With PET-OMat-S (machine-learned potential), we obtain for CdAl4As4Se (R3m, No. 160) a cell volume per atom of 24.6 A^3/atom.
With MACE-MPA-0 (machine-learned potential), we obtain for HfRhP (P-62m, No. 189) a cell volume per atom of 15.2 A^3/atom.
With r2SCAN+rVV10, we obtain for VNi2Ag (P4/mmm, No. 123) a cell volume per atom of 12.6 A^3/atom.
With PET-OMAD-S (machine-learned potential), we obtain for NbSi4C5 (I-4, No. 82) a C44 of 114.9 GPa, a Poisson's ratio (Hill) of 0.295, a v_L (polycrystal) of 9.084 km s⁻¹, a transverse acoustic velocity v_T in polycrystalline form of 4.899 km s⁻¹ and an elastic Debye temperature θ_D of 729.0 K.
With DFT-LDA, we obtain for Ge4PbC3 (P3m1, No. 156) (at the lattice parameters of Ge4SnC3) (remark: without LO-TO splitting) a top zone-centre optical mode of 876 1/cm.
With DFT (PBEsol), we obtain for Na2TaBiO6 (R3) (+1.6% biaxial strain in the (0001) plane, other dimensions held) a strain energy E_s of 5.866 meV per atom and a mean in-plane normal stress in the tension-positive convention of 4.533 GPa.
Calculations on Ti2InN (R-3m, No. 166) with hybrid DFT (HSE06) yield a N(E) within ~0.2 eV of E_F of 0.366 states/eV per atom and a mean magnitude of the group velocity on the Fermi surface of 3.410 10⁵ m/s.
With DFT (PBEsol), we obtain for SrAgGe3 (I4mm) a N(E) within ~0.2 eV of E_F of 0.263 states/eV per atom, an intraband plasma frequency ω_p (isotropic average) of 5.128 eV, an intraband plasma frequency ω_p (E ∥ ab) of 6.105 eV, a c-axis Drude plasma frequency of 2.090 eV, an orientationally averaged ρλ figure of merit of 18.81 10⁻¹⁶ Ω m² and a ρ_0λ within the basal plane of 13.71 10⁻¹⁶ Ω m².
With DFT (r2SCAN), we obtain for Ti2ZrVGe2 (P-4m2, No. 115) (-0.5% isotropic strain within the (001) plane) a cell volume per atom of 16.7 A^3/atom.
Calculations on Hf5S3Se5Te2 (P3m1) (+1.5% biaxial strain in the (0001) plane) with r2SCAN+D3(BJ) yield a lowest ω_opt(Γ) (< 0 if imaginary) of 11.68 1/cm.
Calculations on Au3Zn2 (Immm, No. 71) (at the lattice parameters of Au3Cu2) with LDA (VWN) yield a N(E) within ~0.2 eV of E_F of 0.252 states/eV per atom.
Calculations on YRu2Ge2 (I4/mmm) (on the lattice of CaRu2Ge2) with hybrid DFT (HSE06) (remark: without LO-TO splitting) yield a top zone-centre optical mode of 294 1/cm.